First-principles data

1. amorphous InGaZnO4 (cooled at 270 K/ps), In atom (bonded to 5 O; to 6 O without the defect; 2.42 Å from the defect) at an O vacancy (charge 0; the missing O was bonded to 2 In and 1 Zn; nearest metals Zn at 1.7 Å, In at 1.9 Å, In at 2.4 Å, Zn at 2.9 Å and Zn at 3.1 Å): r2SCAN meta-GGA (remark: not checked against measurements; a learned potential made the glass; with the core hole its sign may differ) initial-state In 1s binding-energy shift (relative to its element's mean in the defect-free film) 0.37 eV, initial-state In 1s binding-energy shift (relative to the same atom without the defect) 0.53 eV